Computed values

formula & space group & functional & result \\
\hline
ZrSi$_{2}$ (zirconium disilicide) & Cmcm, No. 63 & PBEsol & resistivity at 300 K of a square wire 8 nm wide 31.9 μΩ cm \\
Pt$_{2}$AcSrSb$_{2}$ & P$\bar{3}$m1, No. 164 & PBEsol & resistivity at 300 K of a square wire 8 nm wide 34.3 μΩ cm \\
Zr2CSe MAX phase & P63/mmc & PBEsol & resistivity at 300 K of a square wire 8 nm wide 42.7 μΩ cm \\
AlMg & P4/nmm, No. 129 & PBEsol & resistivity at 300 K of a square wire 8 nm wide 10.5 μΩ cm \\
PtBaSb & P$\bar{6}$m2, No. 187 & PBEsol & resistivity at 300 K of a square wire 8 nm wide 49.6 μΩ cm \\
AgBa & Cmcm, No. 63 & PBEsol & resistivity at 300 K of a square wire 8 nm wide 27.7 μΩ cm \\
Al$_{3}$Ir$_{4}$Mg & P4/mmm, No. 123 & PBEsol & resistivity at 300 K of a square wire 8 nm wide 13.6 μΩ cm \\
YLaBr$_{2}$ & P$\bar{3}$m1, No. 164 & PBEsol & resistivity at 300 K of a square wire 8 nm wide 38.8 μΩ cm \\
Ga$_{2}$Ru & I4/mmm, No. 139 & PBEsol & resistivity at 300 K of a square wire 8 nm wide 79.7 μΩ cm \\
Ag$_{2}$TcSc$_{2}$ & I4/mmm, No. 139 & PBEsol & resistivity at 300 K of a square wire 8 nm wide 16.0 μΩ cm \\
BeIrRhSi & F$\bar{4}$3m, No. 216 & PBEsol & resistivity at 300 K of a square wire 8 nm wide 46.8 μΩ cm \\
Al$_{2}$NiY & Cmcm, No. 63 & PBEsol & resistivity at 300 K of a square wire 8 nm wide 24.4 μΩ cm \\
ZnNiCaSi$_{2}$ & I$\bar{4}$m2, No. 119 & PBEsol & resistivity at 300 K of a square wire 8 nm wide 24.1 μΩ cm \\
Sr2Pt2Be & Immm & PBEsol & resistivity at 300 K of a square wire 8 nm wide 19.1 μΩ cm \\
Al$_{2}$Ga$_{2}$Li & I4/mmm, No. 139 & PBEsol & resistivity at 300 K of a square wire 8 nm wide 22.1 μΩ cm \\
RuYAsO & P4/nmm, No. 129 & PBEsol & resistivity at 300 K of a square wire 8 nm wide 35.4 μΩ cm \\
Pd$_{2}$MgNa & P4/mmm, No. 123 & PBEsol & resistivity at 300 K of a square wire 8 nm wide 16.6 μΩ cm \\
BeTiSi & P6$_{3}$/mmc, No. 194 & PBEsol & resistivity at 300 K of a square wire 8 nm wide 26.3 μΩ cm \\
MoV$_{3}$P$_{4}$ & P$\bar{6}$m2, No. 187 & PBEsol & resistivity at 300 K of a square wire 8 nm wide 34.1 μΩ cm \\
YNi2SiP & I4mm & PBEsol & resistivity at 300 K of a square wire 8 nm wide 17.4 μΩ cm \\
Sc$_{2}$H$_{3}$ & Pn$\bar{3}$m, No. 224 & PBEsol & resistivity at 300 K of a square wire 8 nm wide 59.8 μΩ cm; product of density and phonon-limited resistivity at 300 K 110.1 μΩ cm g/cm³ \\
NaLi2Pd3 & R3m & PBEsol & resistivity at 300 K of a square wire 8 nm wide 12.1 μΩ cm \\
GaMgLi$_{2}$ & F$\bar{4}$3m, No. 216 & PBEsol & resistivity at 300 K of a square wire 8 nm wide 23.0 μΩ cm; product of density and phonon-limited resistivity at 300 K 24.1 μΩ cm g/cm³ \\
CaN$_{2}$ (calcium diazenide) & I4/mmm, No. 139 & PBEsol & resistivity at 300 K of a square wire 8 nm wide 14.2 μΩ cm \\